Simulation summary

the gas-phase ligand exchange HfF4 + AlCl3 → HfClF3 + AlCl2F was studied in PW6B95-D3(BJ)//ωB97X-D3(BJ) (remark: not checked against measurements), where its ΔHr(T = 298 K) equals -2.9 kJ mol⁻¹.
the gas-phase reaction WCl6 + NH3 → WCl5(NH2) + HCl was studied in PBE0-D3(BJ) (remark: not checked against measurements), where its 298 K reaction enthalpy equals 5.6 kJ mol⁻¹ and its ΔS_rxn at 298 K and 1 bar equals 13 J/(mol K).
Within ωB97M(2)//PBE0-D3(BJ), the gas-phase reaction Al(C2H5)2(acac) → Al(CH3C(O)CHC(CH2)O)(C2H5) + C2H6 (acac: acetylacetonate) (remark: not checked against measurements) is found to have a ΔHr(T = 298 K) of 90.4 kJ mol⁻¹.
the reaction NbF5(g) + SiH2Cl2(g) → Nb(SiHCl2)F4(g) + HF(g) was studied in PW6B95-D3(BJ)//ωB97X-D3(BJ) (remark: not checked against measurements), where its ΔHr(T = 298 K) equals 151.5 kJ mol⁻¹.